Calculated properties

CaMn4Al8 in I4/mmm was studied in DFT-r2SCAN, where its formation energy from the elements equals -0.29 eV per atom.
CuVMoI6 in P42/m was studied in r2SCAN+U+rVV10, where its formation energy from the elements equals -0.46 eV per atom.
Within r2SCAN+U, orthorhombic NaNiOsO4 in #26 is found to have a formation energy from the elements of -1.40 eV per atom.
Within r2SCAN+rVV10, triclinic ZrNbMoS5 in #1 is found to have a formation energy from the elements of -1.36 eV per atom.
Within DFT-HSE06, orthorhombic cupric oxide (CuO) in #66 is found to have a formation energy from the elements of -0.61 eV per atom. Measurements on CuO (monoclinic, C2/c) find a formation enthalpy of -155.2 kJ/mol (298 K).
Within DFT-PBEsol, orthorhombic VCo2Ni6Si2 in #71 is found to have a formation energy from the elements of -0.35 eV per atom.
Within r2SCAN+rVV10, hexagonal arsenic pentafluoride (AsF5) in #194 is found to have a formation energy from the elements of -2.25 eV per atom.
Within DFT-r2SCAN, tetragonal phosphorus pentoxide (P2O5) in #82 is found to have a formation energy from the elements of -2.06 eV per atom. In experiments on P4O10 (phase not stated), the formation enthalpy is -2984 kJ/mol (298 K, relative to white P).
Within r2SCAN+rVV10, cubic Ag4NiTe4 in #215 is found to have a formation energy from the elements of 0.02 eV per atom.
Within DFT-r2SCAN, orthorhombic Si3B4 in #63 is found to have a formation energy from the elements of 0.23 eV per atom.
Within r2SCAN+U, orthorhombic Ag2HfVO5 in #33 is found to have a formation energy from the elements of -2.11 eV per atom.
orthorhombic V2CrH6 in #71 was studied in DFT-PBEsol, where its formation energy from the elements equals -0.22 eV per atom.